Calculated properties

We ran DFT (PBEsol) on a Se(N) center in Ga2AsN (space group P-4m2, No. 115) (1 in 8) and found that its cell length a is 3.669 Å, its c-axis lattice parameter is 5.102 Å, its average distance from the impurity site to the 4 nearest atoms is 2.585 Å and its ΔV/V (per-atom volumes) is 4.651 %.
We ran rev-vdW-DF2 on SnPtS2Se2 (space group P2/m, No. 10) and found that its theoretical largest gap near E_F is 0.414 eV and its theoretical energy of the lowest unoccupied state relative to the highest occupied state is 0.414 eV.
We ran optB88-vdW on a 2D sheet of Ga2Se2Te (space group R-3m, No. 166) (2 layers) and found that its work function φ is 5.51 eV.
We ran r2SCAN+rVV10 on a Ga(Mg) center (site 2 of 3) in MgSnO2 (space group Pm, No. 6) (1 in 6) (remark: doubtful: it includes the strain energy of another functional's geometry) and found that its substitution energy is 3.46 eV.
We ran revPBE on GaTaO4 (space group Cmc21) (remark: doubtful) and found that its directional harmonic mean hole mass ⟨1/m_h*⟩⁻¹ is 1.566 m0.
We ran DFT-LDA on a F(N) center in rock salt ZrN (space group Fm-3m, No. 225) (1 in 16) (remark: doubtful: it includes the strain energy of another functional's geometry) and found that its substitution energy is 0.62 eV.
We ran DFT (PBEsol) on a Sn(Ge) center (4-fold site) in LaRhGe3 (space group I4mm, No. 107) (1 in 15) and found that its near-Fermi-level density of states (DOS, window half-width ≈ 0.4 eV) is 0.322 states/eV per atom.
When a slab model of the (10-10) surface of CaMg2 (about 11 Å thick, with Y for the outermost Ca) is calculated with DFT (PBE) (remark: doubtful), the near-Fermi-level density of states (DOS, window half-width ≈ 0.2 eV) is 0.902 states/eV per atom.
When In2Ga (space group I4/mmm, No. 139) is calculated with DFT (PBEsol), the near-Fermi-level density of states (DOS, window half-width ≈ 0.2 eV) is 0.395 states/eV per atom and the Fermi velocity averaged over the Fermi surface is 11.52 10⁵ m/s.
We ran DFT (PBE) on the (1 1 0) face of NiIn4 (space group Ccce, No. 68) (5.4 Å film) (remark: doubtful: it includes the strain energy of another functional's geometry) and found that its γ_surf is 0.46 J/m².
We ran MACE-MPA-0 (machine-learned potential) on Y4S5O (space group P21212) and found that its compression modulus is 71 GPa.
We ran MACE-MPA-0 (machine-learned potential) on a Co(Ir) center in RuIr (space group R-3m, No. 166) (1 in 16) and found that its substitution energy is 0.34 eV.
When the (111) surface of LuGa3 (space group Pm-3m) (12.0 Å film) is calculated with SCAN, the work function φ is 4.19 eV.
When K3NaTeSeO6 (space group P3, No. 143) is calculated with SevenNet-l3i5 (machine-learned potential), the volume per atom is 18.8 Å3/atom.
We ran hybrid DFT (HSE06) on a Mn(Li) center (site 1 of 2) in β-Li3PO4 (8.33% Mn) and found that its theoretical energy of the lowest unoccupied state relative to the highest occupied state is 1.215 eV, its net magnetic moment of the simulation cell (spin only) is 4 μ_B and its max. atomic spin moment m_s is 3.596 μ_B.
When a neutral V(In) center in ordered In0.5Ga0.5Se (space group P-6m2, No. 187) (32-atom cell) is calculated with PBE+D3(BJ), the average outward movement of the atoms coordinating the defect site is -0.781 Å and the maximum atomic displacement in the host lattice is 1.343 Å.
We ran DFT (PBEsol) on the (0 1 0) face of AuIn2Sn2 (space group Fmm2, No. 42) (4.9 Å film) and found that its work function φ is 4.25 eV.
When a Si(P) center in a sheet of P (1 in 32) is calculated with DFT (r2SCAN), the net magnetic moment of the simulation cell (spin only) is 1 μ_B and the max. atomic spin moment m_s is 0.218 μ_B.
We ran r2SCAN+SOC on Bi substituting for Hf (site 2 of 3) in HfTaCN (space group P1) (1 in 6) (remark: doubtful: it includes the strain energy of another functional's geometry) and found that its substitution energy is 8.38 eV.
When the (10-10) face of 2H-Si0.5Ge0.5 (13.6 Å film, hydrogen-capped) is calculated with PET-OMat-S (machine-learned potential), the E_surf with the bulk solid and H2 molecules as reference states is 0.145 J/m².
We ran WC on the (0 1 0) face of ordered Sb2Se0.5Te2.5 (space group C2/m, No. 12) (8.5 Å film) and found that its conduction band minimum below the vacuum level is 4.17 eV.
We ran WC on the (100) surface of HfTiO4 (space group C2/m) (15.0 Å film) (remark: doubtful: it includes the strain energy of another functional's geometry) and found that its γ_surf is 1.33 J/m².
We ran DFT (PBE) on the (11-20) face of hcp Hf (space group P63/mmc, No. 194) (9.6 Å film) (remark: doubtful) and found that its near-Fermi-level density of states (DOS, window half-width ≈ 0.2 eV) is 0.768 states/eV per atom.
When In5AlP6 (space group P-4m2, No. 115) is calculated with hybrid DFT (HSE06), the theoretical largest gap near E_F is 1.541 eV and the theoretical energy of the lowest unoccupied state relative to the highest occupied state is 1.541 eV.